DFT results

| Compound | System | Theory | Remark | Result |
|---|---|---|---|---|
| BF3 on Ru(0001) precovered with 0.25 ML O in hcp sites, (2×2) cell | adsorbed as the whole molecule, 0.99 per square nanometre | r²SCAN+rVV10 | - | sum of the net atomic Bader charges over the adsorbate -0.02 e; adsorption-induced work function change 0.82 eV |
| R3c LiTaO3 with a 180° domain wall on (10-10) | X domain wall under a biaxial strain of +1% normal to the polar axis | r²SCAN+rVV10 | not checked against measurements | difference in polarization between the domains on either side of the wall 116.9 μC/cm2; expansion across the domain wall 1 pm; largest Bloch-like polar displacement in the wall 0.000 Å |
| lanthanum-doped wurtzite Al0.67Sc0.33N (4.17% of cation sites) | zero pressure, one Al30Sc16La2N48 SQS | DFT (PBEsol) | - | stiffened longitudinal acoustic velocity along c 8.06 km s⁻¹ |
| bare α-Al2O3(0001) | reaction SiMe3(NMe2) → SiMe3* + NMe2* (dissociative adsorption), 1.37 nm² cell | rev-vdW-DF2//r²SCAN+rVV10 | not checked against measurements | E_ads before reaction (negative = bound) -2.14 eV; energy change on going from the separated reactants to the product -1.15 eV; E_rxn at the most stable site found (product vs. separated reactants) -1.20 eV |
| one Ti-for-Al substitution 2.8 Å deep in RuAl(100) with Al termination | - | RPBE on rescaled rev-vdW-DF2 geometries | the same calculation in rev-vdW-DF2 missed its lab check on pure metals | energy to replace one aluminum atom with titanium using the elemental solids as reservoirs -0.50 eV; energy of segregation from the corresponding site 5.8 Å deep to this site (negative if favorable) 0.08 eV |
| gas-phase ion-pair dissociation e⁻ + HfCl2(OH) → HfCl(OH)⁺ + Cl⁻ + e⁻ | - | PBE0-D3(BJ)//ωB97X-D3(BJ) | not checked against measurements | thermochemical threshold at 0 K 8.63 eV |
| electron-attachment-induced fragmentation of vapor-phase PH2(NH2) into PH(NH2)⁻ and neutral H | - | ωB97M-V//ωB97X-D3(BJ) | not checked against measurements | thermochemical threshold at 0 K 2.63 eV |
| non-crystalline SiO2 carrying 4.1 OH per nm² of surface | O atom (in a molecule with no bond to the surface; bonded to C; accepting 2 H bonds from O) of intact adsorbed acetone, 0.69 nm⁻² coverage | r²SCAN+rVV10 | one small patch, and a learned potential made the glass; the surface is metastable, as it has a lower form; at best metastable, as a reacted form is lower | d(O–C) 1.23 Å; smallest hydrogen–acceptor separation in hydrogen bonds donated to this atom by oxygen 1.71 Å; height above the topmost non-hydrogen atom of the adsorbate-free surface -0.4 Å |
| gaseous Ni(iPr-amd)⁺ | triplet, cation of: (N,N'-diisopropylacetamidinato)nickel | ωB97X-D3(BJ) | - | smallest nickel–nitrogen internuclear separation (central atom to ligand) 1.895 Å; longest Ni(center)–N(ligand) distance 1.901 Å; nitrogen–nickel–nitrogen angle 70 degrees |
| gaseous TeBr2⁺ | doublet, cation of: tellurium dibromide | ωB97X-D3(BJ) | - | Hirshfeld charge on Te 0.69 e; Hirshfeld charge on each Br atom 0.16 e; Te Hirshfeld spin population 0.70; Hirshfeld atomic spin population of each Br 0.15 |
| vapor-phase oxidative addition (OA) step RhCl(CO)2 + NH3 → RhH(NH2)Cl(CO)2 | - | ωB97M-V//ωB97X-D3(BJ) | - | transmission coefficient κ (Eckart tunneling, highest TS, 100 °C) 1.7; transmission coefficient κ (Eckart tunneling, highest TS, 200 °C) 1.4; transmission coefficient κ (Eckart tunneling, highest TS, 300 °C) 1.2; transmission coefficient κ (Eckart tunneling, highest TS, 400 °C) 1.2 |
| bcc Mo(110) / D022 Al3Hf(112) junction | ordered bottom → top, 12:3 lateral supercell, strained ≤0.8%, close-packed directions in parallel | r²SCAN + Landauer transport | this method missed its lab check on sharp joins of pure metals; an idealized interface | RA 1.84 fΩ m²; mean reflection coefficient for electrons arriving from the bottom Mo layer 73.4 %; mean electron reflection probability, upper Al3Hf side 37.9 %; Landauer conductance per unit area 0.3028 ×10¹⁵ S/m² |